First-principles data

| crystal | symmetry | functional | result |
|---|---|---|---|
| orthorhombic Sc2ZnSb | Amm2 | r²SCAN | absorption of a small sphere in water (400 to 700 nm) 14 μm²/μm³; absorption of a small sphere in water (700 to 1350 nm) 9.2 μm²/μm³ |
| clinopyroxene NaFeGe2O6 | - | r²SCAN+U | field gradient Vzz (Na) 1.13 ×10²¹ V/m²; field gradient's asymmetry (Na) 0.75; quadrupole coupling size (Na) 2.84 MHz; highest NQR line (Na) 1.55 MHz; field gradient Vzz (Fe) -1.84 ×10²¹ V/m²; field gradient's asymmetry (Fe) 0.07 |
| orthorhombic BiSc4Te3 | Cmmm | r²SCAN+rVV10 | electrons per atom (filled shells, Te 5s) 1.7; band centre from the Fermi level (filled shells, Te 5s) -12.94 eV; electrons per atom (filled shells, Te 5p) 4.7; band centre from the Fermi level (filled shells, Te 5p) -4.63 eV |
| La5Ag4In | P4/mmm | r²SCAN | volume 28.4 Å³ per atom |
| tetragonal CaCuP | I4_1md | r²SCAN | unscreened plasma energy of free electrons 1.82 eV; least unscreened plasma energy over polarisations 1.62 eV; lowest plasmon 0.54 eV; interband onset 1.38 eV; width of clear window above plasmon 0.83 eV; sunlight absorbed by an opaque piece 62 % |
| tetragonal Hf2Ta2Pd | I4/mmm | r²SCAN | shear modulus 63.1 GPa; Young's modulus 168 GPa; Poisson ratio 0.33; density 14.7 g/cm³; hydrostatic bulk modulus 163 GPa; universal anisotropy index 0.14 |
| Y2Pt4In3Ge | P-4m2 | r²SCAN | volume 20.7 Å³ per atom |
| monoclinic CsMgZnCl5 | C2/c | r²SCAN+rVV10 | electrons per atom (filled shells, Cs 5p) 6.0; band centre from the valence band top (filled shells, Cs 5p) -5.49 eV; electrons per atom (filled shells, Zn 3d) 10; band centre from the valence band top (filled shells, Zn 3d) -4.78 eV; electrons per atom (filled shells, Cl 3p) 5.7; band centre from the valence band top (filled shells, Cl 3p) -1.18 eV |
| tetragonal CsNaAu | I4/mmm | r²SCAN | states at the Fermi level 0.35 per eV per atom |
| cubic ScCo4Al | F-43m | r²SCAN | colour CIELAB (L*) 80; colour CIELAB (a*) 5; colour CIELAB (b*) 2; colour CIELAB (C*) 5 |
| orthorhombic Y2ScCu4Ge2Si2 | Immm | r²SCAN | unscreened plasma energy of free electrons 3.17 eV; least unscreened plasma energy over polarisations 2.33 eV; lowest plasmon 16.01 eV; sunlight absorbed by an opaque piece 50 %; daylight through a 10 nm film 25 %; width of hyperbolic range 0.00 eV |
| CaY4Mg5 | P4/mmm | r²SCAN | shear modulus 24.1 GPa; Young's modulus 60.2 GPa; Poisson ratio 0.25; density 3.02 g/cm³; hydrostatic bulk modulus 39.9 GPa; universal anisotropy index 2.4 |
| tetragonal Tl9GdTe6 | I4/m | r²SCAN+rVV10 shifted to the HSE06 gap | refractive index at 589 nm (across c) 5.14; refractive index at 589 nm (along c) 5.42 |
| monoclinic InAl2Sb3 | Cc | r²SCAN+rVV10 | mean Bader charge (In) 0.53 e; mean Bader charge (Al) 1.80 e; mean Bader charge (Sb) -1.38 e |
| cubic GdPb3 | Pm-3m | r²SCAN | interband ε2 (0.5 eV) 77; interband ε2 (0.75 eV) 48; interband ε2 (1 eV) 40; interband ε2 (1.25 eV) 50; interband ε2 (1.5 eV) 35; interband ε2 (2 eV) 20 |
| monoclinic BaP2 | P2_1/c | r²SCAN+rVV10 | elastic constant (C46) 1.0 GPa |